Computed values

We ran r2SCAN+rVV10 on the (001) surface of monoclinic CdHAsTeO$_6$ (P2$_1$) and found that its ionization energy is 6.99 eV.

We ran r2SCAN meta-GGA on the (001) surface of orthorhombic BeRh$_2$O$_4$ (Pnma) and found that its ionization energy is 5.67 eV.

We ran r2SCAN+rVV10 on the (010) surface of orthorhombic HgCd$_3$Te$_2$Se$_2$ (Pmn2$_1$) and found that its ionization energy is 5.49 eV.

When the (110) surface of monoclinic barium hexathiohypodiphosphate (P2$_1$/c) is calculated with r2SCAN+rVV10, the ionization energy is 5.79 eV.

When the (11$\bar{2}$0) surface of rhombohedral calcium titanate (R3c) is calculated with r2SCAN meta-GGA, the ionization energy is 6.53 eV.

When NaCaBiMoO6(1 0 1) surface (#4) is calculated with r2SCAN meta-GGA, the ionization energy is 6.25 eV.

We ran r2SCAN meta-GGA on the (10$\bar{1}$0) surface of trigonal Tl$_6$Si$_2$O$_7$ (P$\bar{3}$) and found that its ionization energy is 4.43 eV.

We ran r2SCAN+U on the (100) surface of orthorhombic Mg$_3$CdV$_4$F$_{16}$ (Cmmm) and found that its ionization energy is 4.52 eV.

When the (01-12) surface of HgSnF6 (R-3) is calculated with r2SCAN+rVV10, the ionization energy is 9.76 eV.

We ran r2SCAN+rVV10 on the (110) surface of tetragonal Li$_2$Mg$_3$F$_8$ (P4$_3$2$_1$2) and found that its ionization energy is 8.78 eV.

When the (001) surface of orthorhombic CsLuF$_4$ (Pmma) is calculated with r2SCAN meta-GGA, the ionization energy is 5.72 eV.

When the (10-10) surface of GeSi4C5 (P63mc) is calculated with r2SCAN+rVV10, the ionization energy is 5.57 eV.

When the (001) surface of triclinic Ca$_2$PbZrO$_6$ (P$\bar{1}$) is calculated with r2SCAN meta-GGA, the ionization energy is 4.53 eV.

When the (0001) surface of trigonal bismuth telluride (P$\bar{3}$1c) is calculated with r2SCAN+D4, the ionization energy is 5.46 eV. In the lab, Bi2Te3 (R-3m) shows an ionisation energy of 5.3 eV (photoemission threshold).

When the (110) surface of KGd(CO3)2 (Pmc21) is calculated with r2SCAN meta-GGA, the ionization energy is 5.27 eV.

When the (10$\bar{1}$) surface of monoclinic Mg$_2$Ni$_3$O$_6$ (C2/m) is calculated with r2SCAN meta-GGA, the ionization energy is 5.01 eV.

We ran r2SCAN meta-GGA on the (201) surface of Ba2ZnGe2OS6 (P-421m) and found that its ionization energy is 5.55 eV.

We ran r2SCAN+rVV10 on the (001) surface of monoclinic Na$_4$CuSc$_2$In$_3$ZrS$_{12}$ (P2/m) and found that its ionization energy is 6.49 eV.

When the (001) surface of TlHfF7 (P21) is calculated with r2SCAN meta-GGA, the ionization energy is 10.77 eV.

When the (101) surface of monoclinic Dy$_7$InI$_8$Cl$_{16}$ (P2) is calculated with r2SCAN+rVV10 (remark: 4f levels left out), the ionization energy is 7.32 eV.

When the (100) surface of monoclinic ZnGa$_2$Cl$_4$ (P2$_1$/c) is calculated with r2SCAN+rVV10, the ionization energy is 6.62 eV.

We ran r2SCAN+rVV10 on the (0001) surface of rhombohedral LiCdGaO$_3$ (R$\bar{3}$m) and found that its ionization energy is 8.20 eV.

When the (0001) surface of ZnGeO3 (P3112) is calculated with r2SCAN meta-GGA, the ionization energy is 6.69 eV.

When the (010) surface of InAlSiO5 (Pnma) is calculated with r2SCAN meta-GGA, the ionization energy is 8.21 eV.